First-principles data

a-In2O3, In atom (bonded to 6 O; to 5 O without the defect; 2.54 Å from the defect) at interstitial H (charge -1; as a hydroxyl; nearest metals In at 2.4 Å, In at 2.5 Å, In at 2.7 Å, In at 2.9 Å and In at 2.9 Å) / LAK on r2SCAN geometries (remark: such values missed their lab check, which had only other elements; a learned potential made the glass; it may ionize in a larger cell; metals trap two of the electrons, and in HSE06 such forms are almost never as stable as charge +1; includes a lasting rearrangement of the glass) / ¹¹⁵In quadrupolar coupling constant C_Q 269 MHz
indium gallium oxide (amorphous, 1 In per 2 Ga), In atom (bonded to 5 O; 3.96 Å from the defect) at interstitial H (charge -1; as a hydroxyl; nearest metals Ga at 2.5 Å, In at 2.7 Å, Ga at 3.1 Å, In at 3.2 Å and Ga at 3.2 Å) / LAK on r2SCAN geometries (remark: such values missed their lab check, which had only other elements; a learned potential made the glass; the structure isn't a minimum in HSE06; metals trap two of the electrons, and in HSE06 such forms are almost never as stable as charge +1; includes a lasting rearrangement of the glass) / ¹¹⁵In quadrupolar coupling constant C_Q 194 MHz